DFT results

* amorphous SiO₂ film surface with an areal OH density of 4.1/nm², reaction [C7H17NO2Si]H* + Ru(EtCp)2 → [C7H17NO2Si]Ru(EtCp)* + EtCpH (Ru(EtCp)2 = bis(ethylcyclopentadienyl)ruthenium) at a full inhibitor layer of (3-aminopropyl)triethoxysilane (bound by APTES + H* → SiC7H18NO2* + C2H6O; 1.4 per nm²), less one molecule per cell,, 1.45 nm² cell, gas at 10 Pa: transition-state theory on HSE06-D3(BJ)//r²SCAN+rVV10 (remark: not checked against measurements; an unconfirmed saddle; one patch of a glass that a learned potential made; other bonds change too; the product can fall back, so it assumes a further step that takes 1 s; the separated products may be too high; the slab has a lower form; with estimated vibrations) log10 of the net turnover frequency in s⁻¹ at 150 °C, neglecting competing reactions -28.6, log10 of the net turnover frequency in s⁻¹ at 250 °C, neglecting competing reactions -24.4, log10 of the net turnover frequency in s⁻¹ at 350 °C, neglecting competing reactions -20.7
* a-Si₃N₄ surface bearing 4.3 NH₂ groups and 4.3 NH groups per nm², reaction [C5H7O2]* + Hf(MeCp)2Me(OMe) → Me* + [C5H7O2]Hf(MeCp)2(OMe) (Hf(MeCp)2Me(OMe) = methoxo(methyl)bis(methylcyclopentadienyl)hafnium) at a full inhibitor layer of acetylacetone (enol) (bound by Hacac + NH2* → C5H7O2* + NH3; 3.4 per nm²), 1.16 nm² cell, gas at 10 Pa: transition-state theory on rev-vdW-DF2//r²SCAN+rVV10 (remark: not checked against measurements; from a constrained structure, not a true saddle; its edge-sharing tetrahedra may be unusually reactive; one patch of a glass that a learned potential made; the final products' energy is unknown; the slab has a lower form; with estimated vibrations) log10 of the net turnover frequency in s⁻¹ at 150 °C, neglecting competing reactions -68.0, log10 of the net turnover frequency in s⁻¹ at 250 °C, neglecting competing reactions -56.0, log10 of the net turnover frequency in s⁻¹ at 350 °C, neglecting competing reactions -47.8